Calculated properties

* c-BN, Fe$_{\mathrm{B}}$ center, charge +1, no free-carrier scattering, 1e20 defects/cm³: r2SCAN + T-matrix and Boltzmann transport (remark: this method missed its lab check on dopants that give free carriers) mean phonon-defect scattering rate from the mass change alone (3 THz) 0.34 ns⁻¹, mean phonon-defect scattering rate from the mass change alone (4 THz) 1.3 ns⁻¹, mean phonon-defect scattering rate from the mass change alone (6 THz) 12 ns⁻¹, mean phonon-defect scattering rate from the mass change alone (8 THz) 120 ns⁻¹, mean phonon-defect scattering rate from the mass change alone (12 THz) 160 ns⁻¹, mean phonon-defect scattering rate from the mass change alone (16 THz) 69 ns⁻¹
* gaseous SiH3(CH2Ph), name: (benzyl)silane: ωB97X-D3(BJ) Si-H distance (center to ligand) 1.487 Å, Si-C distance (center to ligand) 1.881 Å, smallest C-Si-H angle 110 degrees, largest C-Si-H angle 111 degrees, H-Si-H angle 109 degrees
* ZnInGaO$_4$ (space group R3m), Se$_{\mathrm{O}}$ center, ordered model, (1 Ga + 3 Zn)-coordinated O site, neutral, 1e20 defects/cm³, averaged over directions: HSE06 (partly with r2SCAN force constants) + T-matrix and Boltzmann transport (remark: the same calculation in r2SCAN missed its lab check; the real, disordered material conducts heat much less well) lattice thermal conductivity at 300 K (free paths limited by boundaries to 20 nm) 4.97 W/(m K), lattice thermal conductivity at 300 K (free paths limited by boundaries to 100 nm) 8.09 W/(m K), lattice thermal conductivity at 300 K (free paths limited by boundaries to 1000 nm) 13.2 W/(m K)
* polar dissociation of an isolated BrF$_4$ molecule to BrF$_3$⁺ and F⁻ by electron impact: PBE0-D3(BJ)//ωB97X-D3(BJ) (remark: not checked against measurements) thermochemical threshold energy at 0 K 9.90 eV
* aqueous wet-etch step in which water breaks the Ge-H bond of the germanium model cluster Ge(GeH$_3$)(OH)$_2$-H, 3 further explicit waters, in pure water, associative path: ωB97M-V/SMD//B3LYP-D4 (remark: this method missed its lab check) electronic energy of the reactant complex relative to the separated reactants -36.2 kJ/mol, electronic energy of the first transition state relative to the separated reactants (Ge-O forms and 2 H transfers) 53.0 kJ/mol, electronic energy of the intermediate relative to the separated reactants (adduct) 45.1 kJ/mol, electronic energy of the second transition state relative to the separated reactants (Ge-H breaks and H transfer) 106.4 kJ/mol, electronic energy of the product complex relative to the separated reactants -31.4 kJ/mol
* Ru2Al3 (space group I4/mmm): HSE06 hybrid DFT (remark: not checked against measurements) Fermi surface area summed over both spins 17.8 Å⁻², mean Fermi velocity 7.85 ×10⁵ m/s, density of states at the Fermi level 0.194 states/(eV atom)
* amorphous Al$_2$O$_3$ with 7.2×10¹⁴ OH/cm², Mo(CO)6 adsorbed on a full inhibitor layer of 1-octanethiol (bound by OctSH + OH* → C8H17S* + H2O; 4.5 per nm²), 1.11 nm² cell: optB88-vdW//r2SCAN+rVV10 (remark: not checked against measurements; one patch of a glass that a learned potential made; the slab has a lower form) molecular adsorption energy (negative if bound) -0.62 eV
* Si(001)-(2×1):H surface (termination intact outside the sites involved), gain peak (mostly the scissor of NH2 bonded to Ge) in the infrared difference spectrum (after less before, reacting groups only, field normal to the surface, 20 cm-1 line width) of the step NH3(g) → NH2* + H* (at the two atoms of one dimer (bare Ge and bare Ge)), 2.4 nm² cell: r2SCAN+rVV10 (remark: the product may have lower forms) harmonic wavenumber 1549 cm-1
* appearance of F⁺ from gaseous MoF$_5$(NCO) under electron impact (co-products: MoF$_4$(NCO) + 2 e⁻): PBE0-D3(BJ)//ωB97X-D3(BJ) (remark: not checked against measurements) thermochemical threshold energy at 0 K 20.94 eV
* Br/Ge(100), coverage 1.6 Br nm⁻², adsorbed on the clean p(2×2) buckled-dimer reconstruction, 1.28 nm² cell: r2SCAN+rVV10 mean Bader charge before the modification (surface Ge bonded to 1 Br of the added atoms) 0.07 e, mean Bader charge after the modification (surface Ge bonded to 1 Br of the added atoms) 0.38 e, mean length of the intact back bonds to Ge before the modification (surface Ge bonded to 1 Br of the added atoms) 2.500 Å, mean length of the intact back bonds to Ge after the modification (surface Ge bonded to 1 Br of the added atoms) 2.483 Å
* alpha-quartz SiO2 (space group P3221), Tc on Si's site, charge +2, spin 1/2, about C2 symmetry, nucleus: Tc with 4 O at 1.74 to 1.75 Å, part of the defect and with the most spin: PBEsol on HSE06 geometries net spin on the atom (in its Voronoi cell) 0.611 electrons
* NH$_2$⁺ formation by elimination of neutral MoO$_2$(NH$_2$) from gas-phase MoO$_2$(NH$_2$)$_2$⁺: ωB97M-V//ωB97X-D3(BJ) (remark: not checked against measurements) dissociation energy at 0 K 5.25 eV
* H-covered (000$\bar{1}$) surface of AlN, reaction In(CH3)3(g) + H* → In(CH3)2* + CH4(g) (exchange with a surface group; the molecule's C atom bonds to the surface group's H atom, and the rest of the molecule stays on the surface) at a surface N atom, H on three top atoms in four, 1.00 nm² cell: RPBE//r2SCAN+rVV10 (remark: not checked against measurements) adsorption energy before reaction (negative if bound) -0.44 eV, reaction energy (from the separated reactants to the separated products) -0.53 eV, reaction energy (from the separated reactants to the adsorbed products, before desorption) -0.44 eV, desorption energy of the gaseous product -0.09 eV
* gas-phase dissociative ionization e⁻ + AlMe2(NHMe) → AlMe(NHMe) + CH3⁺ + 2 e⁻: CCSD(T)//ωB97X-D3(BJ) (remark: not checked against measurements) thermochemical threshold energy at 0 K 13.38 eV
* Al$_7$BN$_8$ (space group Cm), C$_{\mathrm{i}}$ center, an ordered alloy: DD-RSH-CAM (remark: a lower state may be missing; a charge may not be stable; this method missed its lab check) transition level above valence band (0/-1) 4.12 eV, transition level below conduction band (0/-1) 1.80 eV, transition level above valence band (-1/-2) 4.29 eV, transition level below conduction band (-1/-2) 1.62 eV
* atomic Si(ads) on the Si/Ti-terminated (001) plane of FeB-type TiSi, ideal cut, lowest-energy termination: r2SCAN + transition-state theory with r2SCAN vibrations (remark: this method missed its lab check on pure metals' adatoms; this ideal face wouldn't be stable in equilibrium) log10 of the defect's own diffusion coefficient in cm²/s at 300 °C (across [010]) -16.0
* reaction tmm* → CH2C(CH)CH2* + H* on Ru/Si-terminated CsCl-type RuSi(110), tmm: trimethylenemethane: r2SCAN+rVV10//rev-vdW-DF2 (remark: not checked against measurements) reaction energy (each species adsorbed separately) 0.56 eV
* Si–Cl bond-breaking reaction of SiH(SiH$_3$)$_2$–Cl, a cluster model for Si following halogen-based etching, with HF$_2$⁻(aq), 3 further explicit waters, etchant at 1 mol/L, associative path: DLPNO-CCSD(T)/CBS//B3LYP-D4 plus ωB97M-V/SMD solvation (remark: this method missed its lab check; the change with temperature is unreliable; rough, as its top isn't a saddle) log10 of the Eyring rate per bond in s⁻¹ (80 °C, 1 mol/L of etchant) 6.8
* zinc-blende SiC, K$_{\mathrm{Si}}$ center, charge +1, 2 unpaired electrons, no free-carrier scattering, 1e20 defects/cm³, 300 K, relaxation-time approximation: PBEsol (partly with r2SCAN force constants) + T-matrix and Boltzmann transport (remark: the same calculation in r2SCAN missed its lab check on dopants that give free carriers; the defect's scattering is probably a little low; leaves out scattering by the defect's spin or reorientation; may not be converged in the phonon mesh) phonon frequency (below which 50% of the heat is carried) 2.5 THz, phonon mean free path (below which 50% of the heat is carried) 550 nm
* hexagonal GaN, Va$_{\mathrm{Ga}}$ center, net spin 3 μB at charge 0 and 2 μB at charge -1: HISS (remark: the spin is unsure; from an extrapolated curve; such barriers missed their lab check, and real ones can be far lower) classical capture barrier from the configuration-coordinate curves (electron capture at charge 0) 0.80 eV, classical capture barrier from the configuration-coordinate curves (hole capture at charge -1) 0.60 eV
* an isolated pair of neutral O and Pb atoms, lowest electronic state found, relative to the separate atoms: scalar-relativistic MP2 (remark: not checked against measurements; lacks spin-orbit coupling, which matters here) interaction energy (1.5 Å apart) 0.173 eV, interaction energy (1.6 Å apart) -2.887 eV, interaction energy (1.8 Å apart) -5.430 eV
* P42/nmc Hf$_{0.5}$Zr$_{0.5}$O$_2$ containing 6.25 cation% Sc, compensating O vacancies on 1.56% and further uncompensated O vacancies on 1.56% of the O sites, stress-free, one quasi-random Hf15Zr15Sc2O62 cell: r2SCAN+rVV10 (remark: this method missed its lab check) energy relative to the polar Pca21 phase 24.3 meV per formula unit
* polar Pca2₁ HfO$_2$ containing Dy on 12.5% of cation sites together with compensating O-site vacancies on 3.12% of O sites, stress-free, one quasi-random Hf28Dy4O62 cell: r2SCAN+rVV10 (remark: not checked against measurements) mean optical permittivity 4.61
* gas-phase proton-transfer reaction MoO$_2$Cl$_2$ + HI → MoO$_2$ClI + HCl: ωB97M-V//ωB97X-D3(BJ) Eckart tunneling factor at the highest transition state (100 °C) 1.3, Eckart tunneling factor at the highest transition state (200 °C) 1.2, Eckart tunneling factor at the highest transition state (300 °C) 1.1, Eckart tunneling factor at the highest transition state (400 °C) 1.1
* Ga-doped wurtzite ZnO with Ga on 4.17% of cation sites and charge-compensating vacancies on 2.08% of cation sites, stress-free, one quasi-random Zn45Ga2O48 cell: r2SCAN+rVV10 (remark: not checked against measurements) static permittivity perpendicular to c (at fixed strain) 8.74, static permittivity along c (at fixed strain) 10.14
* RuO(CH$_2$CHCH$_2$)(ads) → RuO(ads) + CH$_2$CHCH$_2$(ads) on Ru(0001): RPBE//rev-vdW-DF2 (remark: this method puts whole depositions too far uphill) reaction energy (each species adsorbed separately) 0.05 eV
* amorphous In-Ga-Zn oxide (In:Ga:Zn = 1:3:6), O atom (bonded to 4 Zn; 3.61 Å from the defect) at interstitial H (charge -1; as H on metal; nearest metals Zn at 1.7 Å, Zn at 1.7 Å, Zn at 2.9 Å, Ga at 3.0 Å and Zn at 3.3 Å): HSE06 on r2SCAN geometries (remark: such values missed their lab check; a learned potential made the glass; usually not the lowest form at this charge; includes a lasting rearrangement of the glass) quadrupole coupling C_Q of ¹⁷O 2.91 MHz
* one Cr atom on free-standing monolayer 1H-MoSe2 with a vacancy of one Mo and three of its Se neighbours (cut from the upper face), where it lands from below: r2SCAN+rVV10 Bader charge of Cr 0.85 e, Hirshfeld moment of Cr 3.06 μB, net spin moment 2 μB, shortest Cr-Se distance 2.42 Å, shortest Cr-Mo distance 2.77 Å
* one Re atom on free-standing graphene with a divacancy whose 4 rim atoms each carry one H, at its deepest site: r2SCAN+rVV10 (remark: a lower state that displaces an atom of the sheet isn't counted) distance from the sheet's mid-plane 0.65 Å, Bader charge of Re 1.07 e, Hirshfeld moment of Re 1.00 μB, net spin moment 1 μB, shortest Re-H distance 1.79 Å, shortest Re-C distance 2.09 Å
* polar orthorhombic (Pca21) HfO2, (111) film at -3% biaxial strain, uniform polarization reversal with the polar and spacer layers swapping roles: DFT (PBEsol) (remark: not checked against measurements) switching barrier 42.6 meV per formula unit, spontaneous polarization (half the charge switched along c) 60.0 μC/cm²
* rs-MgO (16-f.u. supercell, 1 Mg replaced with Be), (111) film at +2% biaxial strain, space group Cm, pseudocubic axes a ≤ b ≤ c, single domain at 0 K and fixed strain: DFT-LDA (remark: not checked against measurements; r2SCAN+rVV10 misses the rise in permittivity seen in real (Be,Mg)O films) permittivity between fields of ±1 MV/cm (normal to the film) 10.3, polarization induced by 1 MV/cm (normal to the film) 0.83 μC/cm², energy density stored at 1 MV/cm (normal to the film) 0.41 J/cm³
* amorphous SrTiO3, reaction Ti-O + H2O → Ti-OH + H-O of one molecule with one Ti-O bond, at one 1.78 Å bond picked as typical, with the attacked Ti bonded to 4 O, and the leaving O to 1 Ti and 3 Sr at angles of 99°, 108° and 133° to the bond: r2SCAN+rVV10 (remark: not checked against measurements; a learned potential made the glass; other bonds change too; the search is unsure in glasses with a metal) energy of the molecule beside the bond before it reacts (relative to the free gas and the empty glass) -0.73 eV